First-principles data

When a film with its surfaces parallel to the (100) planes of PtZr2Si2Ge (≈8-Å-thick layer, indices in the ordered crystal's lattice basis) is calculated with r²SCAN, the density of states within about 0.2 eV of the Fermi level is 0.507 states/eV per atom.
When Al2Pt3Sc(10-10) surface [P6_3/mmc] (3.7 Å thin film) is calculated with HSE12s, the density of states within about 0.2 eV of the Fermi level is 0.488 states/eV per atom.
When In4IrSc5(1 1 0) surface [P4/mmm] (4.5 Å thin film) is calculated with r²SCAN (remark: doubtful), the density of states within about 0.2 eV of the Fermi level is 0.560 states/eV per atom.
We ran r²SCAN on Ti2CoS4(1 0 0) surface [C2/m] (16.4 Å thin film) and found that its density of states within about 0.2 eV of the Fermi level is 0.424 states/eV per atom, its spin polarisation near the Fermi level is 14.01 % and its largest spin moment on one atom is 1.790 μB.
We ran HISS on a film with its surfaces parallel to the (001) planes of TaMgGe (around 14 Å in thickness, indices relative to the ordered structure's axes, outermost Mg exchanged for Cd) and found that its density of states within about 0.2 eV of the Fermi level is 0.406 states/eV per atom.
We ran PBEsol on PtYbGe(0 0 1) surface [Pnma] (3.7 Å thin film) and found that its density of states within about 0.2 eV of the Fermi level is 3.131 states/eV per atom.
When SnFe3(10-10) surface [P6_3/mmc] (4.6 Å thin film) is calculated with r²SCAN, the density of states within about 0.2 eV of the Fermi level is 0.597 states/eV per atom, the spin polarisation near the Fermi level is -42.97 % and the largest spin moment on one atom is 2.748 μB.
When MoTi3C4 [C2/m] is calculated with HSE06, the density of states within about 0.2 eV of the Fermi level is 0.253 states/eV per atom.
When Ag2Nb3(1 1 0) surface [I4/mmm] (9.5 Å thin film) is calculated with PBEsol, the density of states within about 0.2 eV of the Fermi level is 0.697 states/eV per atom.
When CuAuCaGe2(1 0 0) surface [I-4m2] (8.5 Å thin film) is calculated with LDA (remark: doubtful), the density of states within about 0.2 eV of the Fermi level is 0.420 states/eV per atom.
We ran LDA on Sn4In2NiSc2(1 0 0) surface [Cmmm] (4.2 Å thin film) and found that its density of states within about 0.2 eV of the Fermi level is 0.654 states/eV per atom.
We ran PBEsol on a film with its surfaces parallel to the (100) planes of BiAu2Pd2 (around 14 Å in thickness, indices relative to the ordered structure's axes, outermost Au exchanged for Ag) and found that its density of states within about 0.2 eV of the Fermi level is 0.514 states/eV per atom.
We ran SOGGA on Zr2Ge(10-10) surface [P-62m] (6.4 Å thin film) and found that its density of states within about 0.2 eV of the Fermi level is 1.594 states/eV per atom.
When Hf2NbVN4 [Cm] is calculated with r²SCAN, the density of states within about 0.2 eV of the Fermi level is 0.224 states/eV per atom.
We ran PBEsol on InSc2N(0 0 1) surface [Cmcm] (6.7 Å thin film) and found that its density of states within about 0.2 eV of the Fermi level is 0.609 states/eV per atom.
When the (100) surface of Zr2PdH2 [I4/mmm] (9.5 Å film) is calculated with LDA, the density of states within about 0.2 eV of the Fermi level is 0.722 states/eV per atom.
When CuNiLaCa(1 1 0) surface [Amm2] (8.5 Å thin film) is calculated with r²SCAN, the density of states within about 0.2 eV of the Fermi level is 0.712 states/eV per atom.
We ran r²SCAN on the (100) surface of Rh3BSn [I4/mcm] (5.7 Å film) (remark: doubtful) and found that its density of states within about 0.2 eV of the Fermi level is 0.305 states/eV per atom.
We ran optB86b-vdW on TaTi2Si6 [C222] and found that its density of states within about 0.2 eV of the Fermi level is 0.300 states/eV per atom.
When Mn2WTa3(1 0 1) surface [P4/mmm] (11.7 Å thin film) is calculated with r²SCAN+rVV10, the density of states within about 0.2 eV of the Fermi level is 0.568 states/eV per atom, the spin polarisation near the Fermi level is 6.28 % and the largest spin moment on one atom is 4.115 μB.
When the (001) surface of Pd2Al [Pnma] (11.7 Å film) is calculated with LDA, the density of states within about 0.2 eV of the Fermi level is 0.419 states/eV per atom.
When GaPdLa(10-10) surface [P-62m] (12.4 Å thin film) is calculated with HSE06, the density of states within about 0.2 eV of the Fermi level is 0.561 states/eV per atom.
When CuRh3(11-20) surface [P-6m2] (4.0 Å thin film) is calculated with r²SCAN+SOC, the density of states within about 0.2 eV of the Fermi level is 1.343 states/eV per atom.
When the (101) surface of Ti5AlPb2 [I4/mcm] (11.6 Å film) is calculated with LDA, the density of states within about 0.2 eV of the Fermi level is 1.351 states/eV per atom.
When Ir3Mn(1 1 1) surface [Pm-3m] (8.7 Å thin film) is calculated with r²SCAN+rVV10, the density of states within about 0.2 eV of the Fermi level is 1.183 states/eV per atom, the spin polarisation near the Fermi level is 25.87 % and the largest spin moment on one atom is 3.997 μB.
When a film with its surfaces parallel to the (001) planes of AlAu2 (approx. thickness 11 Å, Ag instead of the outermost Au) is calculated with optPBE-vdW, the density of states within about 0.2 eV of the Fermi level is 0.306 states/eV per atom.
When AlLa2Mg [P4/mmm] is calculated with LDA, the density of states within about 0.2 eV of the Fermi level is 0.948 states/eV per atom and the mean Fermi velocity is 2.708 10⁵ m/s.
We ran r²SCAN on the (11-20) surface of La3Pd2Ag [R-3c] (7.7 Å film) (remark: doubtful: the cells may differ in a second way, such as a distortion that only some of them made, so their differences needn't come from the stated change) and found that its density of states within about 0.2 eV of the Fermi level is 1.027 states/eV per atom.
When dicobalt carbide(0 0 1) surface [Pnnm] (7.1 Å thin film) is calculated with PBEsol, the density of states within about 0.2 eV of the Fermi level is 1.096 states/eV per atom, the spin polarisation near the Fermi level is -52.44 % and the largest spin moment on one atom is 1.057 μB.
When Rh4MoZr5(1 1 0) surface [P4/mmm] (7.0 Å thin film) is calculated with HSE06, the density of states within about 0.2 eV of the Fermi level is 0.528 states/eV per atom.
When GaCoMo(1 1 0) surface [I4mm] (13.7 Å thin film) is calculated with r²SCAN+rVV10, the density of states within about 0.2 eV of the Fermi level is 0.525 states/eV per atom, the spin polarisation near the Fermi level is -3.04 % and the largest spin moment on one atom is 1.578 μB.
When the (10-10) surface of MnPdS2 [R-3m] (3.6 Å film) is calculated with PBEsol, the density of states within about 0.2 eV of the Fermi level is 0.615 states/eV per atom, the spin polarisation near the Fermi level is 30.17 % and the largest spin moment on one atom is 2.073 μB.